First-principles data

Q: What does SevenNet-0 (machine-learned potential) give for LuPtBi (P42/mmc)?
A: The shear modulus (Hill average) is 21.31 GPa, the Young's modulus (Hill average) is 59.44 GPa, the elastic constant C11 is 109.2 GPa, the elastic constant C12 is 82.72 GPa, the elastic constant C13 is 80.81 GPa and the elastic constant C33 is 146.2 GPa.

Task: estimate the SevenNet-0 (machine-learned potential) result for trigonal magnesium phosphide (P-3m1, no. 164).
Answer: shear modulus (Hill average) 28.65 GPa, Young's modulus (Hill average) 75.29 GPa, elastic constant C11 115.8 GPa, elastic constant C12 56.22 GPa, elastic constant C13 41.47 GPa and elastic constant C33 101.2 GPa

Task: estimate the DFT (PBE) result for trigonal SnSi2 (P-3m1, no. 164).
Answer: shear modulus (Hill average) 41.65 GPa, Young's modulus (Hill average) 102.5 GPa, elastic constant C11 123.2 GPa, elastic constant C12 35.53 GPa, elastic constant C13 28.96 GPa and elastic constant C33 137.9 GPa

Task: estimate the PBE+SOC result for cubic TiPtSi (F-43m, no. 216) (lattice fixed to that of TiNiSi).
Answer: shear modulus (Hill average) 84.59 GPa, Young's modulus (Hill average) 233.6 GPa, elastic constant C11 402.5 GPa, elastic constant C12 288.3 GPa and elastic constant C44 110.1 GPa